Calculated properties

PBEsol on HSE06 geometries run on 4H-SiC, complex formed by C-site Cl and Si-site vanadium, 4H polytype, charge 0, spin 1, on the quasi-cubic site of C and the quasi-cubic site of Si, about Cs symmetry, nucleus: Si with 4 C at 1.85 to 1.93 Å, 2.7 Å from the atom with the most spin finished: net unpaired spin inside the atomic Voronoi polyhedron = 0.025 electrons